Relaxed structures from a DFT study of As on Ga's site next to B on Ga's site in GaAs (F-43m)

They can include metastable forms and reference structures, such as a clean host or a free molecule. Learned potentials proposed many of the starting structures, and made any amorphous part.

A periodic cell (As129BGa126, charge +2), relaxed in r2SCAN:
256
Lattice="-11.3357 11.3357 11.3357 11.3357 -11.3357 11.3357 11.3357 11.3357 -11.3357" pbc="T T T"
As 12.75 9.914 -9.916
Ga 11.33 8.496 -8.498
As 12.749 7.082 -7.08
As 9.915 9.916 -7.081
As 7.081 12.75 -7.08
Ga 8.497 8.498 -5.674
Ga 14.14 8.494 -5.635
Ga 11.32 11.321 -5.643
Ga 8.493 14.141 -5.635
As 7.101 4.289 -4.236
As 4.288 7.102 -4.235
As 9.917 7.092 -4.248
As 7.091 9.919 -4.248
As 12.706 9.904 -4.202
As 9.903 12.707 -4.202
Ga 8.547 5.67 -2.81
Ga 14.175 5.664 -2.835
Ga 5.669 8.548 -2.81
Ga 11.281 8.486 -2.764
Ga 8.485 11.282 -2.764
Ga 5.662 14.176 -2.835
As 1.438 1.439 -1.419
As 18.418 1.419 -1.415
As 9.946 4.249 -1.419
As 4.272 4.273 -1.418
As 15.589 4.25 -1.42
As 12.76 7.085 -1.415
As 4.248 9.948 -1.419
As 7.084 12.761 -1.415
As 4.249 15.59 -1.42
As 1.418 18.419 -1.415
As 7.275 7.276 -1.293
As 9.738 9.739 -1.253
Ga 8.526 2.814 -0.055
Ga 2.812 8.527 -0.055
Ga 0.008 0.01 0.011
Ga 16.993 0.011 0.002
Ga 19.829 2.834 0.005
Ga 14.15 2.86 -0.003
As 5.726 5.727 0.016
Ga 11.295 5.734 -0.005
Ga 5.732 11.297 -0.005
Ga 11.274 11.275 0.027
Ga 2.858 14.151 -0.004
Ga 0.009 16.995 0.002
Ga 2.833 19.831 0.005
Ga 2.825 2.826 0.065
B 8.507 8.509 0.055
As 9.775 7.258 1.263
As 7.257 9.776 1.263
As 12.746 -1.409 1.417
As 18.415 -1.412 1.415
As 4.246 1.39 1.427
As 9.908 1.43 1.422
As 15.571 1.435 1.415
As 21.248 1.415 1.42
As 1.389 4.247 1.427
As 7.101 4.243 1.44
As 12.716 4.296 1.408
As 18.416 4.25 1.421
As 4.242 7.102 1.44
As 1.428 9.909 1.422
As -1.41 12.747 1.417
As 4.295 12.718 1.408
As 1.434 15.572 1.415
As -1.413 18.416 1.415
As 4.249 18.418 1.421
Ga 5.655 -2.84 2.846
Ga 11.338 -2.83 2.837
Ga 8.496 -0.005 2.829
Ga 14.162 0.012 2.829
Ga 19.83 -0.005 2.838
Ga 16.996 2.837 2.838
Ga 11.335 2.855 2.824
Ga -2.841 5.656 2.846
Ga 14.162 5.679 2.831
Ga 8.519 5.79 2.804
Ga -0.006 8.497 2.83
Ga 5.788 8.52 2.804
Ga 11.292 8.53 2.794
Ga -2.831 11.339 2.837
Ga 2.854 11.336 2.824
Ga 8.528 11.294 2.794
Ga 0.01 14.163 2.829
Ga 5.678 14.163 2.831
Ga 2.835 16.997 2.837
Ga 2.814 -0.02 2.858
Ga -0.022 2.815 2.858
Ga 5.607 2.809 2.865
Ga 2.808 5.608 2.865
As 9.916 -1.412 4.249
As 15.584 -1.41 4.245
As 7.087 1.427 4.244
As 12.743 1.431 4.243
As 9.898 4.291 4.201
As 15.578 4.259 4.246
As 1.426 7.088 4.244
As 12.715 7.098 4.213
As -1.414 9.917 4.25
As 4.29 9.899 4.201
As 1.43 12.744 4.243
As 7.097 12.716 4.213
As -1.411 15.585 4.245
As 4.257 15.579 4.246
As 7.083 -4.252 4.253
As 12.763 -4.247 4.26
As 4.233 -1.426 4.273
As 1.403 1.405 4.27
As -1.427 4.234 4.273
As 4.243 4.244 4.285
As -4.253 7.084 4.253
As 7.089 7.09 4.282
As 9.925 9.926 4.262
As -4.248 12.764 4.26
Ga 14.149 8.507 5.649
Ga 8.505 14.151 5.649
Ga 11.342 -5.658 5.674
Ga 8.496 -2.829 5.664
Ga 14.176 -2.816 5.672
Ga 5.653 0.003 5.671
Ga 11.328 0.014 5.658
Ga 16.992 0.004 5.667
Ga 2.813 2.814 5.695
Ga 14.162 2.844 5.661
Ga 8.495 2.865 5.651
Ga 0.002 5.654 5.671
Ga 5.666 5.667 5.696
Ga 11.326 5.685 5.654
Ga 16.998 5.668 5.666
Ga -2.831 8.497 5.664
Ga 2.864 8.496 5.652
Ga 8.517 8.518 5.691
Ga -5.66 11.343 5.674
Ga 0.012 11.329 5.658
Ga 5.683 11.327 5.654
Ga -2.817 14.178 5.672
Ga 2.843 14.163 5.661
Ga 0.002 16.993 5.667
Ga 5.667 16.999 5.666
As 12.771 -7.082 7.101
As 4.251 -4.253 7.087
As 9.912 -4.249 7.082
As 7.083 -1.41 7.08
As 12.746 -1.407 7.079
As 4.239 1.408 7.1
As 9.913 1.437 7.068
As 15.582 1.427 7.079
As 1.406 4.241 7.1
As -4.254 4.252 7.087
As 7.083 4.251 7.096
As 12.741 4.259 7.071
As -1.411 7.084 7.08
As 4.25 7.084 7.096
As 9.921 7.088 7.094
As 15.571 7.087 7.071
As -4.251 9.914 7.082
As 1.435 9.914 7.068
As 7.086 9.923 7.094
As -1.409 12.748 7.08
As 4.258 12.742 7.072
As -7.083 12.772 7.101
As 1.426 15.584 7.079
As 7.085 15.572 7.071
Ga 11.333 -8.491 8.508
Ga 8.493 -5.672 8.492
Ga 14.158 -5.601 8.485
Ga 5.666 -2.83 8.5
Ga 11.316 -2.816 8.487
Ga 2.816 -0.012 8.516
Ga 8.496 0.015 8.491
Ga 14.154 0.022 8.485
Ga -0.013 2.817 8.516
Ga 5.659 2.829 8.511
Ga 11.331 2.844 8.495
Ga -2.832 5.667 8.5
Ga 2.828 5.66 8.511
Ga 8.503 5.672 8.512
Ga 14.163 5.67 8.495
Ga -5.673 8.495 8.492
Ga 0.014 8.497 8.491
Ga 5.671 8.504 8.512
Ga 11.341 8.506 8.51
Ga -8.493 11.335 8.508
Ga -2.817 11.317 8.487
Ga 2.843 11.332 8.495
Ga 8.505 11.342 8.51
Ga -5.602 14.159 8.485
Ga 0.021 14.155 8.485
Ga 5.669 14.164 8.495
As 9.909 -7.084 9.919
As 7.083 -4.252 9.913
As 12.727 -4.244 9.917
As 4.251 -1.417 9.922
As 9.91 -1.409 9.915
As 1.366 1.368 9.933
As 7.084 1.418 9.921
As 12.75 1.424 9.917
As 4.232 4.233 9.926
As -1.418 4.252 9.922
As 9.92 4.251 9.922
As -4.253 7.084 9.913
As 1.417 7.085 9.921
As 7.082 7.083 9.926
As -7.086 9.911 9.919
As -1.41 9.912 9.915
As 4.25 9.921 9.922
As 9.927 9.928 9.923
As -4.245 12.728 9.917
As 1.423 12.751 9.917
Ga 5.667 -5.666 11.336
Ga 11.31 -5.666 11.338
Ga 2.84 -2.833 11.34
Ga 8.494 -2.832 11.333
Ga 5.668 0 11.338
Ga 11.338 -0.003 11.327
Ga -2.834 2.841 11.34
Ga 2.804 2.806 11.341
Ga 8.505 2.831 11.335
Ga -5.667 5.669 11.336
Ga -0.002 5.669 11.338
Ga 5.658 5.659 11.337
Ga -2.833 8.495 11.333
Ga 2.829 8.506 11.335
Ga 8.504 8.505 11.34
Ga -5.668 11.312 11.338
Ga -0.004 11.34 11.327
As 9.907 -4.253 12.759
As 4.253 -4.247 12.756
As 1.422 -1.415 12.756
As 7.085 -1.413 12.757
As -1.416 1.423 12.756
As 4.25 1.417 12.755
As 7.086 4.248 12.751
As -4.248 4.254 12.756
As 1.415 4.251 12.755
As -1.414 7.086 12.757
As 4.247 7.087 12.751
As -4.255 9.909 12.759
Ga 5.67 -2.829 14.174
Ga 2.839 0.007 14.176
Ga 0.006 2.84 14.176
Ga 5.671 2.836 14.168
Ga -2.831 5.671 14.174
Ga 2.835 5.672 14.168
Ga 8.504 5.665 14.163
Ga 5.664 8.505 14.163
As 4.25 -1.409 15.593
As 1.422 1.423 15.594
As -1.41 4.252 15.593
As 4.256 4.257 15.588
As 7.086 7.087 15.579
Ga 0.009 0.011 17.014
Ga 2.842 2.844 17.002
Ga 5.674 5.675 16.993
As 1.42 -1.412 18.425
As -1.413 1.421 18.425

A periodic cell (As129BGa126, charge +1, net moment 1 μB), relaxed in r2SCAN:
256
Lattice="-11.3357 11.3357 11.3357 11.3357 -11.3357 11.3357 11.3357 11.3357 -11.3357" pbc="T T T"
As 9.848 12.769 -9.848
Ga 11.286 8.477 -8.477
Ga 8.453 11.294 -8.453
As 12.751 7.089 -7.087
As 9.906 9.911 -7.059
As 7.067 12.759 -7.068
Ga 5.654 11.331 -5.654
Ga 11.334 11.334 -5.651
Ga 8.485 8.482 -5.648
As 12.752 4.253 -4.255
As 4.25 7.084 -4.251
As 9.904 7.064 -4.242
As 7.079 9.917 -4.244
As 12.75 9.914 -4.244
As 4.242 12.752 -4.242
Ga 8.478 5.638 -2.828
Ga 2.835 5.671 -2.835
Ga 14.167 5.67 -2.837
Ga 5.664 8.499 -2.827
Ga 11.326 8.491 -2.83
Ga 2.827 11.332 -2.827
Ga 8.5 11.333 -2.829
Ga 5.668 14.166 -2.833
Ga 2.845 16.993 -2.846
As 7.093 1.418 -1.42
As 12.753 1.421 -1.416
As 18.407 1.418 -1.415
As 9.92 4.248 -1.414
As 4.266 4.259 -1.428
As 15.584 4.252 -1.418
As 1.418 7.083 -1.418
As 7.089 7.085 -1.415
As 12.752 7.083 -1.416
As 4.252 9.918 -1.41
As 9.919 9.918 -1.415
As 1.41 12.75 -1.41
As 7.084 12.752 -1.414
As 4.252 15.586 -1.417
As 1.422 18.405 -1.423
Ga 2.882 2.791 -0.054
Ga 11.336 0.003 -0.001
Ga 16.986 -0.002 0.001
Ga 8.506 2.835 0.004
Ga 14.165 2.844 0.006
Ga 19.825 2.842 -0.022
Ga 0.008 5.655 -0.008
Ga 5.678 5.673 0.004
Ga 11.336 5.67 0.004
Ga 2.835 8.5 0.002
Ga 8.507 8.502 0.006
Ga -0.008 11.333 0.008
Ga 5.676 11.333 0.009
Ga 2.835 14.165 -0.002
Ga 0 16.99 0
As 12.751 -1.417 1.416
As 18.394 -1.425 1.429
As 4.265 1.415 1.411
As 9.921 1.42 1.419
As 15.58 1.418 1.419
As 1.427 4.199 1.367
As 7.091 4.254 1.42
As 12.754 4.266 1.432
As -1.409 7.074 1.408
As 4.253 7.081 1.418
As 9.925 7.09 1.425
As 1.418 9.917 1.418
As 7.1 9.919 1.432
As -1.428 12.749 1.428
As 4.252 12.752 1.417
As 1.417 15.584 1.416
As -1.426 18.395 1.425
As 1.42 21.218 1.434
Ga 2.839 0.034 2.839
Ga 8.481 0.002 2.81
Ga 14.164 -0.002 2.836
Ga 0.021 2.842 2.846
Ga 5.679 2.84 2.839
Ga 11.337 2.841 2.84
Ga 16.997 2.834 2.831
Ga 2.839 5.639 2.81
Ga -2.829 5.669 2.829
Ga 8.509 5.673 2.839
Ga 0.004 8.495 2.829
Ga 5.674 8.501 2.839
Ga 11.344 8.508 2.842
Ga -2.85 11.33 2.85
Ga 2.837 11.334 2.835
Ga -0.004 14.166 2.836
Ga 5.665 14.177 2.827
Ga -2.85 16.983 2.849
Ga 2.83 17.031 2.803
Ga 14.17 5.691 2.855
Ga 8.525 11.338 2.854
As 4.241 -1.416 4.24
As 9.903 -1.417 4.236
As -1.417 4.249 4.248
As -4.247 7.082 4.246
As 1.422 7.066 4.233
As -1.413 9.914 4.247
As 1.418 12.752 4.248
As 7.084 12.755 4.247
As 4.246 15.607 4.23
As 15.579 -1.418 4.256
As 1.415 1.418 4.264
As 7.089 1.42 4.251
As 12.75 1.416 4.251
As 4.257 4.25 4.252
As 9.927 4.265 4.261
As 15.585 4.252 4.251
As 7.097 7.093 4.259
As 12.765 7.127 4.288
As 4.256 9.918 4.254
As 9.963 9.93 4.287
As -4.279 12.742 4.279
As -1.423 15.576 4.258
As -4.262 18.406 4.261
Ga 2.831 -2.829 5.67
Ga 8.497 -2.835 5.662
Ga 14.163 -2.837 5.671
Ga 5.665 0.005 5.664
Ga 11.326 -0.003 5.66
Ga -2.831 2.834 5.674
Ga 2.843 2.84 5.677
Ga 8.509 2.841 5.67
Ga 14.168 2.831 5.667
Ga -5.662 5.663 5.661
Ga 0.005 5.668 5.667
Ga 5.677 5.674 5.67
Ga 11.347 5.688 5.677
Ga -2.827 8.497 5.662
Ga 2.836 8.492 5.658
Ga 8.521 8.514 5.671
Ga -5.702 11.319 5.702
Ga 0.002 11.333 5.665
Ga 5.671 11.341 5.67
Ga -2.844 14.158 5.674
Ga 2.832 14.181 5.654
Ga -5.678 16.984 5.678
Ga -0.008 17 5.669
As 4.251 -4.25 7.081
As 9.918 -4.255 7.082
As 7.082 -1.418 7.079
As 12.746 -1.418 7.083
As -1.419 1.418 7.091
As 4.258 1.421 7.089
As 9.918 1.416 7.083
As 12.752 4.25 7.084
As -4.252 4.252 7.086
As 1.418 4.252 7.087
As 7.105 4.271 7.089
As -7.079 7.081 7.078
As -1.415 7.084 7.083
As 4.254 7.085 7.085
As 9.965 7.142 7.104
As -4.241 9.917 7.077
As 1.419 9.912 7.078
As 7.096 9.92 7.094
As -1.414 12.749 7.083
As 4.246 12.757 7.077
As -4.288 15.543 7.093
As -7.216 12.592 7.216
B -8.448 11.324 8.448
Ga 8.525 -5.697 8.497
Ga 5.678 -2.844 8.499
Ga 11.333 -2.836 8.5
Ga 2.837 0.001 8.506
Ga 8.501 -0.001 8.499
Ga -0.006 2.844 8.506
Ga 5.682 2.845 8.503
Ga 11.337 2.83 8.501
Ga -2.855 5.691 8.501
Ga 2.837 5.67 8.504
Ga 8.533 5.696 8.506
Ga 0.002 8.502 8.501
Ga 5.665 8.506 8.504
Ga -5.711 8.552 8.476
Ga 11.446 8.557 8.496
Ga -2.829 11.333 8.499
Ga 2.83 11.337 8.498
Ga 8.496 11.369 8.496
Ga -5.715 14.107 8.506
Ga 0 14.169 8.5
Ga 5.658 14.175 8.492
As -9.642 12.646 9.642
As -7.225 10.085 9.733
As 9.969 -7.137 9.908
As 7.102 -4.27 9.914
As 4.258 -1.423 9.916
As 9.918 -1.419 9.917
As 1.415 1.421 9.918
As 7.087 1.416 9.917
As 9.919 4.248 9.918
As -1.432 4.266 9.917
As 4.254 4.252 9.918
As -4.289 7.127 9.906
As 1.416 7.083 9.919
As 7.087 7.089 9.92
As -1.415 9.92 9.918
As 4.243 9.914 9.921
As 9.901 9.882 9.915
Ga -8.496 8.557 11.225
Ga 5.668 -5.668 11.331
Ga 2.835 -2.833 11.333
Ga 8.507 -2.84 11.331
Ga 0.001 0.003 11.335
Ga 5.67 -0.003 11.333
Ga -2.84 2.841 11.334
Ga 2.836 2.833 11.335
Ga 8.499 2.83 11.339
Ga -5.677 5.688 11.324
Ga -0.005 5.67 11.335
Ga 5.667 5.664 11.344
Ga -2.843 8.508 11.327
Ga 2.83 8.491 11.345
Ga -5.712 11.343 11.268
As -11.292 11.368 11.291
Ga 8.477 8.477 11.385
As 7.089 -1.422 12.748
As 4.252 1.414 12.749
As -4.262 4.265 12.744
As -7.104 7.142 12.706
As -1.425 7.09 12.746
As -4.287 9.93 12.708
As 7.088 -7.087 12.752
As 4.252 -4.251 12.751
As 1.418 -1.416 12.75
As -1.42 1.42 12.75
As 1.414 4.248 12.751
As 7.078 4.241 12.758
As 4.241 7.064 12.767
Ga 5.674 -2.839 14.162
Ga 2.837 -0.003 14.164
Ga -0.004 2.835 14.165
Ga 5.662 2.822 14.179
Ga 2.828 5.638 14.193
Ga -2.84 5.673 14.162
Ga -5.671 8.514 14.15
Ga -0.006 8.502 14.164
Ga 5.648 8.482 14.186
As 4.259 -1.419 15.576
As 1.42 1.418 15.578
As 4.243 4.207 15.623
As -1.421 4.254 15.58
As -4.259 7.093 15.574
As 1.414 7.085 15.582
Ga 2.859 -2.783 17.047
Ga 0.068 0.007 17.048
Ga -2.839 2.84 16.992
Ga -5.67 5.674 16.994
Ga -0.005 5.673 16.993
Ga 2.829 2.771 17.05
As -1.412 1.415 18.406
As -4.252 4.25 18.414
As 1.427 4.259 18.405
As 1.602 -1.251 18.56
Ga 0.054 2.791 19.789

A periodic cell (As129BGa126), relaxed in r2SCAN:
256
Lattice="-11.3357 11.3357 11.3357 11.3357 -11.3357 11.3357 11.3357 11.3357 -11.3357" pbc="T T T"
As 9.78 12.779 -9.78
Ga 11.298 8.489 -8.482
Ga 8.418 11.324 -8.418
As 7.076 7.075 -7.077
As 12.748 7.09 -7.082
As 9.899 9.917 -7.063
As 7.029 12.763 -7.03
Ga 11.332 5.665 -5.665
Ga 8.489 8.489 -5.651
Ga 11.333 11.334 -5.659
Ga 5.63 11.335 -5.63
As 12.753 4.251 -4.253
As 4.252 7.085 -4.252
As 9.905 7.067 -4.243
As 7.076 9.918 -4.242
As 12.751 9.916 -4.246
As 4.224 12.756 -4.224
Ga 8.481 5.641 -2.831
Ga 2.839 5.666 -2.839
Ga 14.17 5.668 -2.837
Ga 5.665 8.499 -2.827
Ga 11.328 8.493 -2.833
Ga 2.816 11.331 -2.817
Ga 8.499 11.336 -2.831
Ga 5.663 14.171 -2.828
Ga 2.842 17.004 -2.843
As 12.756 1.42 -1.416
As 18.417 1.418 -1.408
As 9.921 4.248 -1.415
As 4.273 4.262 -1.429
As 15.586 4.252 -1.419
As 1.417 7.073 -1.417
As 7.093 7.087 -1.415
As 12.753 7.084 -1.418
As 4.25 9.916 -1.409
As 9.921 9.921 -1.417
As 1.405 12.755 -1.406
As 7.083 12.753 -1.414
As 4.25 15.593 -1.414
As 1.423 18.418 -1.424
Ga 2.871 2.764 -0.105
Ga 11.337 0.005 -0.001
Ga 16.994 -0.001 0.003
As 0.034 0.072 -0.034
Ga 8.505 2.835 0.002
Ga 14.168 2.843 0.006
Ga 19.825 2.834 0.022
Ga 0.009 5.634 -0.009
Ga 5.68 5.673 -0.002
Ga 11.336 5.671 0.003
Ga 2.833 8.492 0
Ga 8.509 8.505 0.003
Ga -0.007 11.332 0.007
Ga 5.674 11.332 0.009
Ga 2.834 14.171 0
Ga 0.002 17.004 -0.002
As 12.753 -1.414 1.415
As 18.398 -1.419 1.436
As 4.254 1.414 1.402
As 9.92 1.42 1.419
As 15.582 1.42 1.42
As 1.421 4.166 1.357
As 7.089 4.252 1.419
As 12.755 4.266 1.431
As -1.407 7.065 1.406
As 4.249 7.071 1.417
As 9.925 7.09 1.424
As 1.418 9.913 1.415
As 7.097 9.917 1.431
As -1.421 12.754 1.421
As 4.252 12.753 1.417
As 1.419 15.593 1.416
As -1.424 18.406 1.424
As 1.421 21.211 1.438
Ga 16.987 -2.847 2.846
Ga 2.829 0.02 2.829
Ga 8.481 0.001 2.812
Ga 14.167 0 2.837
Ga -0.023 2.834 2.846
Ga 5.67 2.831 2.829
Ga 11.336 2.841 2.839
Ga 16.995 2.839 2.838
Ga 2.826 5.616 2.796
Ga -2.833 5.667 2.833
Ga 8.506 5.671 2.837
Ga 0.005 8.487 2.826
Ga 5.669 8.495 2.835
Ga 11.342 8.51 2.843
Ga -2.838 11.331 2.838
Ga 2.835 11.333 2.831
Ga 0 14.171 2.833
Ga 5.667 14.178 2.829
Ga -2.844 16.992 2.844
Ga 2.832 17.042 2.803
Ga 14.167 5.695 2.855
Ga 8.523 11.336 2.854
As 4.244 -1.411 4.242
As 9.904 -1.419 4.238
As 7.087 1.42 4.25
As 4.254 4.245 4.248
As -4.247 7.086 4.247
As 1.423 7.057 4.228
As -1.409 9.912 4.242
As 4.254 9.917 4.25
As 1.42 12.754 4.246
As 7.086 12.756 4.249
As 4.247 15.61 4.23
As 15.578 -1.418 4.259
As 1.407 1.418 4.254
As 12.749 1.417 4.253
As -1.419 4.263 4.263
As 9.927 4.264 4.259
As 15.579 4.257 4.255
As 7.096 7.093 4.258
As 12.765 7.13 4.287
As 9.962 9.932 4.287
As -4.26 12.745 4.26
As -1.419 15.582 4.255
Ga 2.834 -2.829 5.668
Ga 8.5 -2.84 5.667
Ga 14.163 -2.837 5.67
Ga 5.667 0.002 5.665
Ga 11.326 -0.003 5.661
Ga -2.838 2.839 5.676
Ga 2.836 2.832 5.669
Ga 8.507 2.842 5.668
Ga 14.163 2.836 5.672
Ga -5.664 5.668 5.664
Ga 0 5.674 5.674
Ga 5.674 5.671 5.665
Ga 11.343 5.691 5.674
Ga -2.824 8.499 5.662
Ga 2.834 8.487 5.651
Ga 8.519 8.515 5.673
Ga -5.68 11.329 5.679
Ga 0.004 11.332 5.662
Ga 5.67 11.338 5.668
Ga -2.837 14.162 5.667
Ga 2.835 14.182 5.654
Ga -5.674 16.987 5.674
As 4.253 -4.251 7.082
As 9.919 -4.264 7.086
As 7.086 -1.419 7.081
As 12.744 -1.42 7.085
As -1.42 1.42 7.089
As 4.258 1.422 7.086
As 9.918 1.418 7.083
As -4.255 4.257 7.092
As 1.418 4.252 7.085
As 7.106 4.274 7.088
As 12.75 4.257 7.085
As -7.079 7.087 7.078
As -1.414 7.091 7.09
As 4.254 7.085 7.082
As 9.971 7.147 7.1
As -4.237 9.919 7.07
As 1.421 9.911 7.075
As 7.094 9.925 7.092
As -1.412 12.75 7.081
As 4.249 12.758 7.077
As -4.282 15.546 7.088
As 7.088 15.581 7.081
As -7.179 12.592 7.178
B -8.409 11.354 8.409
Ga 8.539 -5.72 8.509
Ga 5.684 -2.849 8.501
Ga 11.335 -2.844 8.502
Ga 2.84 0 8.503
Ga 8.504 -0.003 8.5
Ga -0.006 2.843 8.503
Ga 5.681 2.846 8.5
Ga 11.336 2.836 8.501
Ga -2.856 5.695 8.504
Ga 2.836 5.668 8.501
Ga 8.533 5.706 8.503
Ga 0.002 8.508 8.504
Ga 5.668 8.507 8.501
Ga -5.709 8.56 8.477
Ga 11.438 8.577 8.501
Ga -2.83 11.335 8.496
Ga 2.833 11.335 8.496
Ga 8.506 11.356 8.506
Ga -5.713 14.111 8.498
Ga 0.002 14.168 8.5
Ga 5.667 14.168 8.5
As -9.603 12.614 9.603
As -7.219 10.092 9.721
As 9.978 -7.17 9.914
As 7.108 -4.279 9.913
As 4.261 -1.425 9.914
As 9.92 -1.422 9.917
As 1.416 1.42 9.915
As 7.089 1.418 9.916
As -1.431 4.266 9.916
As 4.253 4.251 9.918
As 9.92 4.257 9.917
As -4.287 7.13 9.906
As 1.417 7.084 9.918
As 7.082 7.09 9.923
As -1.415 9.924 9.92
As 4.246 9.916 9.92
As 9.897 9.875 9.914
As -4.243 12.756 9.913
Ga -8.502 8.577 11.233
Ga 5.661 -5.662 11.335
Ga 2.831 -2.828 11.333
Ga 8.51 -2.848 11.331
Ga 0 0.005 11.334
Ga 5.673 -0.003 11.332
Ga -2.839 2.841 11.335
Ga 2.835 2.832 11.333
Ga 8.502 2.836 11.335
Ga -5.675 5.691 11.328
Ga -0.004 5.671 11.335
Ga 5.665 5.665 11.339
Ga -2.843 8.51 11.329
Ga 2.832 8.493 11.343
Ga -5.716 11.345 11.265
Ga 8.482 8.489 11.373
As 4.245 -4.245 12.749
As 7.093 -1.424 12.745
As 4.255 1.414 12.747
As 1.415 4.248 12.75
As -4.259 4.264 12.744
As -7.1 7.147 12.7
As -1.424 7.09 12.746
As -4.287 9.932 12.709
As 7.072 -7.073 12.754
As 1.416 -1.412 12.75
As -1.42 1.42 12.751
As 7.081 4.246 12.754
As 4.242 7.067 12.766
Ga 5.674 -2.837 14.16
Ga 2.839 -0.001 14.166
Ga -0.003 2.835 14.166
Ga 5.668 2.826 14.173
Ga 2.83 5.641 14.19
Ga -2.838 5.671 14.165
Ga -5.673 8.515 14.152
Ga -0.004 8.505 14.162
As 4.265 -1.417 15.572
As 1.422 1.42 15.579
As 4.247 4.21 15.617
As -1.42 4.252 15.582
As -4.258 7.093 15.575
As 1.414 7.087 15.578
Ga 2.858 -2.776 17.044
Ga -2.83 2.831 17.001
Ga 2.837 2.776 17.049
Ga -5.665 5.671 16.997
Ga 0.002 5.673 16.991
Ga 0.07 0.009 17.052
As -1.402 1.414 18.417
As 1.428 4.262 18.398
As 1.614 -1.243 18.554
Ga 0.105 2.764 19.8
